With r2SCAN, we obtain for tetragonal TiAl$_{3}$ in I4/mmm a unit cell dimension a of 3.851 Å and a c of 33.60 Å. With r2SCAN, we obtain for Ti3MoRh2 in P4/mmm a unit cell dimension a of 3.118 Å, a c of 9.279 Å, a mass density of 8.197 g/cc, a mean distance to the closest neighbouring atom of 2.664 Å and a shortest interatomic contact of 2.655 Å. Calculations on RbMg4Sb3 in P4/mmm with r2SCAN yield a unit cell dimension a of 4.714 Å and a c of 11.28 Å. Calculations on orthorhombic GaS in Pnnm with r2SCAN yield a unit cell dimension a of 5.480 Å, a cell length b of 9.132 Å and a c of 3.653 Å. With r2SCAN, we obtain for monoclinic La$_{8}$P$_{4}$S$_{3}$ in C2/m a unit cell dimension a of 11.92 Å, a cell length b of 11.95 Å and a c of 8.440 Å. With r2SCAN, we obtain for CaMg5Se6 in C2/m a unit cell dimension a of 6.804 Å, a cell length b of 11.79 Å and a c of 6.800 Å. Calculations on Se on the N site (next to 4 Hf, 1 Nb and 1 Zr) in tetragonal HfZr$_{3}$NbN$_{5}$ in I4mm (1 in 25) with r2SCAN yield a unit cell dimension a of 3.237 Å, a c of 22.99 Å, an average distance from the impurity site to the 6 nearest atoms of 2.538 Å and a relative change in mean atomic volume of 2.789 %. Calculations on Ba on the La site in hexagonal LaRh$_{3}$Ga$_{2}$ in P6/mmm (1 in 6) with r2SCAN yield a unit cell dimension a of 5.670 Å, a c of 3.799 Å, an average distance from the impurity site to the 20 nearest atoms of 3.453 Å and a relative change in mean atomic volume of 0.796 %.